compound, symmetry, functional, remark, formation energy [eV per atom]
BaScSi, "P4/nmm, No. 129", LDA, doubtful: it includes the strain energy of another functional's geometry, -0.52